Calculated properties

PrSbTe in P4/nmm was studied in r2SCAN meta-GGA, where its volume equals 30.7 Å³ per atom.